Computed values

* Si dangling bond (backed by two Ge and one O) with B in place of the Si near the interface of HfO2/SiO2 on Si0.75Ge0.25(001) strained to Si, 0.4 Å into Si0.75Ge0.25 from interface 4, bottom Si0.75Ge0.25 (001) face / SiO2: HISS (remark: one site in one model; shallow levels aren't counted) charge state stable throughout the band gap of Si0.75Ge0.25 0.00 e
* an O vacancy near the interface of SiO2 on Si0.75Ge0.25(001) strained to Si, 5.6 Å into the amorphous SiO2 from interface 2, at a site bonded to 2 Si: HSE06 hybrid DFT (remark: one site in one model; shallow levels aren't counted) charge state stable throughout the band gap of Si0.75Ge0.25 0.00 e